Simulation summary

At the RPBE on rescaled rev-vdW-DF2 geometries level, substitutional Zn at a lattice site 2.3 Å below the stepped Ru(10-15) surface (remark: the same calculation in rev-vdW-DF2 missed its lab check on pure metals) shows a substitution energy (Zn taken from solid Zn, Ru returned to solid Ru) of 0.27 eV and a segregation energy (from the like site 3.9 Å deep, negative if this site is favored) of -0.12 eV.

According to rev-vdW-DF2, the dissociation of adsorbed acac into adsorbed CH₃C(O)CHC(CH₂)O and H on Pt(111) (acac: acetylacetonate) (remark: this method missed its lab check) has an activation barrier from the adsorbed reactant of 0.74 eV.

At the DFT (r2SCAN) level, interstitial C in β-Si3N4 (space group P63/m) (net spin 1 μB at charge -3 and 0 μB at charge -4, in a metastable form at charge -3) (remark: one charge is never the lowest (negative U); the same atoms are lower as another defect; an unsure charge correction; such values missed their lab check) shows an emission width at 0 K (hole capture at charge -4) of 0.65 eV.

According to ωB97M(2) with measured sublimation enthalpies and rev-vdW-DF2's formation energy of the solid, the reaction Ta(N(CH3)2)5(g) + 3 Al(CH3CH(CH2)CH3)3(g) → Al3Ta(s) + 9/2 CH3CH(CH3)CH3(g) + 9/2 CH3C(CH2)CH3(g) + 5 CH3NCH2(g) + 5/2 H2(g) (remark: the same calculation in ωB97M-V missed its lab check) has a reaction enthalpy at 298 K of 5.80 eV.